DFT results

r2SCAN+U run on In2NiO5 (Pnma) finished: calculated least direct gap = 0.42 eV
HSE06 run on O4ReSi (C2/m) finished: calculated least direct gap = 2.03 eV, density = 8.30 g/cm³
HSE06 run on boron oxide (B2O3) (Cc) finished: calculated least direct gap = 8.75 eV
r2SCAN run on HfN4Zr2 (I-42d) finished: calculated least direct gap = 1.08 eV
r2SCAN+U run on SrMnGeO5 (C2/m) finished: calculated least direct gap = 2.51 eV
r2SCAN+rVV10 run on Bi3InTe6 (C2/m) finished: calculated least direct gap = 1.07 eV
HSE06 run on Fe2Mn5S8 (Aea2) finished: calculated least direct gap = 1.69 eV
HSE06 run on BeC2O6Pb (C2) finished: calculated least direct gap = 6.21 eV, density = 4.31 g/cm³, energy above competing phases = -5 meV/atom